First-principles data

compound	space group	system	theory	remark	result
amorphous multicomponent oxide with In, Ga and Zn cations in a mole ratio of 1:1:2	-	Ga atom (with a share of the trapped electrons; neighbours O at 1.83, 1.85 and 1.87 Å; nearest metal Ga at 2.56 Å; 1.56 Å from the defect) at an O vacancy (charge 0; the missing O was bonded to 1 In and 2 Ga; nearest metals Ga at 1.5 Å, Ga at 1.6 Å, In at 2.3 Å, Zn at 3.1 Å and Ga at 3.4 Å)	HSE06 ΔSCF on r2SCAN geometries	not checked against measurements; a learned potential made the glass	Ga 2p binding energy relative to the average for gallium in the defect-free film -0.37 eV
amorphous InGaZnO4 generated with a cooling rate of 3 K/ps	-	Ga atom (neighbours O at 1.81, 1.83 and 1.89 Å; H at 1.65 Å; nearest metal Zn at 3.04 Å; 1.65 Å from the defect) at an O vacancy holding one H (charge +1; as H on metal; the missing O was bonded to 2 In and 1 Ga; nearest metals Ga at 1.9 Å, In at 2.0 Å, In at 2.4 Å, Ga at 3.3 Å and Zn at 3.4 Å)	r2SCAN ΔSCF	not checked against measurements; a learned potential made the glass; without the cell's charged background, about 0.2 eV higher per unit of positive charge	Ga 2p binding energy relative to the average for gallium in the defect-free film 0.28 eV
Ga-Zn-O in the amorphous phase (Ga:Zn at. ratio 5:1)	-	Ga atom (with a share of the trapped electrons; neighbours O at 1.87, 1.91 and 1.97 Å; nearest metal Ga at 2.43 Å; 1.85 Å from the defect) at an O vacancy holding one H (charge -1; as H on metal; the missing O was bonded to 3 Ga; nearest metals Ga at 1.6 Å, Ga at 1.8 Å, Ga at 2.1 Å, Ga at 3.4 Å and Ga at 3.4 Å)	r2SCAN ΔSCF	not checked against measurements; a learned potential made the glass; metals trap two of the electrons, and in HSE06 such forms are almost never as stable as charge +1; without the cell's charged background, about 0.2 eV higher per unit of positive charge	Ga 2p binding energy relative to the average for gallium in the defect-free film -0.59 eV
CuAu-I ordered In0.5Ga0.5As	P-4m2, tetragonal	interstitial As, In and Ga in alternate (001) planes (the real alloy is mostly random), charge +1, atom: Ga with 3 As at 2.33 to 2.39 Å, part of the defect	PBEsol ΔSCF on r2SCAN geometries	such values missed their lab check, which had only other elements; one k-point can split like atoms by about 0.3 eV	Ga 2p core-level shift relative to the perfect crystal 0.36 eV
In-Ga-O in the amorphous phase (In:Ga at. ratio 1:1)	-	Ga atom (neighbours O at 1.82, 1.84, 1.90 and 1.91 Å; nearest metal In at 3.17 Å; 2.36 Å from the defect) at interstitial H (charge +1; as a hydroxyl; nearest metals Ga at 2.4 Å, In at 2.7 Å, Ga at 3.0 Å, Ga at 3.0 Å and In at 3.1 Å)	r2SCAN ΔSCF	not checked against measurements; a learned potential made the glass; without the cell's charged background, about 0.2 eV higher per unit of positive charge	Ga 2p binding energy relative to the average for gallium in the defect-free film 0.58 eV
amorphous In-Ga oxide (In:Ga = 2:1)	-	Ga atom (with a share of the trapped electrons; neighbours O at 1.84, 1.91 and 1.95 Å; nearest metal In at 2.92 Å; 2.02 Å from the defect) at an O vacancy (charge 0; the missing O was bonded to 1 In and 2 Ga; nearest metals Ga at 2.0 Å, In at 2.1 Å, Ga at 2.3 Å, In at 2.4 Å and In at 3.2 Å)	LAK ΔSCF on r2SCAN geometries	not checked against measurements; a learned potential made the glass	Ga 2p binding energy relative to the average for gallium in the defect-free film -0.31 eV
amorphous In-Ga-Zn oxide (In:Ga:Zn = 1:3:6)	-	Ga atom (with a share of the trapped electrons; neighbours O at 1.86, 1.91 and 1.95 Å; nearest metal In at 2.60 Å; 2.54 Å from the defect) at an O vacancy holding one H (charge -1; as H on metal; the missing O was bonded to 2 In, 1 Ga and 1 Zn; nearest metals In at 2.0 Å, Zn at 2.0 Å, Ga at 2.5 Å, In at 2.6 Å and Zn at 3.1 Å)	r2SCAN ΔSCF	not checked against measurements; a learned potential made the glass; the structure isn't a minimum in HSE06; metals trap two of the electrons, and in HSE06 such forms are almost never as stable as charge +1; includes a lasting rearrangement of the glass; without the cell's charged background, about 0.2 eV higher per unit of positive charge	Ga 2p binding energy relative to the average for gallium in the defect-free film -0.53 eV
overlayer of Al2O3 on (001)-oriented In0.5Ga0.5As terminated by cations	-	Ga atom (bonded to 3 As at 2.37 to 2.42 Å; 3.3 Å from the defect's centre; 3.9 Å into the In0.5Ga0.5As from the interface) at an As vacancy (charge +3; 1.9 Å into the In0.5Ga0.5As from the interface) in a stack	PBEsol ΔSCF on HSE06 geometries	atoms' shifts narrowly missed their lab check; one small model of the interface; the alloy is an ordered stand-in; includes a wider rearrangement of the stack; a bond of the stack has broken	Ga 2p CLS vs. the mean BE in the defect-free In0.5Ga0.5As interior 0.70 eV; Ga 2p ΔBE (initial-state part, ref. mean BE inside In0.5Ga0.5As without the defect) 0.80 eV; Ga 2p core-level shift due to final-state screening, measured from the interior average of the In0.5Ga0.5As with the defect absent -0.10 eV
amorphous multicomponent oxide with In, Ga and Zn cations in a mole ratio of 1:2:1	-	Ga atom (with a share of the trapped electrons; neighbours O at 1.89, 1.91 and 2.00 Å; nearest metal In at 2.76 Å; 1.65 Å from the defect) at an O vacancy (charge 0; the missing O was bonded to 1 In, 2 Ga and 1 Zn; nearest metals Ga at 1.6 Å, In at 1.7 Å, Ga at 2.5 Å, Zn at 2.6 Å and In at 3.8 Å)	r2SCAN ΔSCF	not checked against measurements; a learned potential made the glass	Ga 2p binding energy relative to the average for gallium in the defect-free film -0.78 eV
Al2O3/GaN(0001)	-	Ga atom (bonded to 4 N at 1.95 to 1.97 Å; 3.7 Å from the defect's centre; 1.6 Å into the GaN from the interface at the N face (000-1) of GaN) at interstitial H (charge +1; 2.3 Å into the GaN from the interface at the N face (000-1) of GaN) in a stack	PBEsol ΔSCF on HSE06 geometries	atoms' shifts narrowly missed their lab check; one small model of the interface; the glass has partly ordered	XPS binding-energy shift of Ga 2p from the same atom's defect-free value 0.28 eV; Ga 2p chemical shift due to initial-state effects, relative to the same atom in the defect-free system 0.28 eV; final-state (screening) contribution to the Ga 2p binding energy shift relative to the same atom in the defect-free structure 0.00 eV
amorphous multicomponent oxide with In, Ga and Zn cations in a mole ratio of 1:3:2	-	Ga atom (with a share of the trapped electrons; neighbours O at 1.87, 1.89 and 1.94 Å; nearest metal Ga at 2.48 Å; 1.52 Å from the defect) at an O vacancy holding one H (charge -1; as H on metal; the missing O was bonded to 1 In and 2 Ga; nearest metals Ga at 1.5 Å, Ga at 1.7 Å, In at 2.7 Å, Zn at 3.1 Å and In at 3.5 Å)	HSE06 ΔSCF on r2SCAN geometries	not checked against measurements; a learned potential made the glass; metals trap two of the electrons, and in HSE06 such forms are almost never as stable as charge +1; without the cell's charged background, about 0.2 eV higher per unit of positive charge	Ga 2p binding energy relative to the average for gallium in the defect-free film -0.45 eV
amorphous multicomponent oxide with In, Ga and Zn cations in a mole ratio of 2:2:1	-	Ga atom (neighbours O at 1.80, 1.83, 1.87 and 1.93 Å; nearest metal Ga at 3.05 Å; 2.4 Å from the defect) at interstitial H (charge +1; as a hydroxyl; nearest metals Ga at 2.4 Å, Zn at 2.6 Å, In at 2.7 Å, Ga at 2.8 Å and In at 2.9 Å)	LAK ΔSCF on r2SCAN geometries	not checked against measurements; a learned potential made the glass; without the cell's charged background, about 0.2 eV higher per unit of positive charge	Ga 2p binding energy relative to the average for gallium in the defect-free film 0.33 eV